First-principles data

C2Si [P3m1], (11-20) face, 5.9 Å film by Tersoff (force field) → surface energy 0.74 J/m2
HfZrTiGeO8 [I-4], neutral F interstitial, 24-atom cell by PBEsol → net spin moment of the cell 1 μB, largest spin moment on one atom 0.207 μB
tetragonal BaFe2As2 [I4/mmm], (101) surface, 7.6 Å film by PBE (remark: doubtful) → mean distance to the nearest neighbour 2.485 Å, distance between the film's outermost nuclei 5.709 Å, shortest distance between two atoms 2.250 Å
GeSi2N4 [P21/m], (010) face, 4.4 Å film by PBEsol → mean distance to the nearest neighbour 1.700 Å, distance between the film's outermost nuclei 3.671 Å, shortest distance between two atoms 1.615 Å